Q: What does r2SCAN+U give for Mn3SnO8 in No. 3?
A: The electron density of states mass is 1.8 m_e, the effective density of conduction states at 300 K is 5.9e+19 per cm³, the distance to the next conduction band of its spin is 0.63 eV, the hole mass is 3.9 m_e, the hole density of states mass is 5.7 m_e and the effective density of valence states at 300 K is 3.4e+20 per cm³.

Task: estimate the r2SCAN result for HgBeSe2 in No. 33.
Answer: electron density of states mass 0.16 m_e, effective density of conduction states at 300 K 1.6e+18 per cm³, distance to the next conduction band 0.50 eV, hole mass 0.89 m_e, hole density of states mass 1.2 m_e and effective density of valence states at 300 K 3.2e+19 per cm³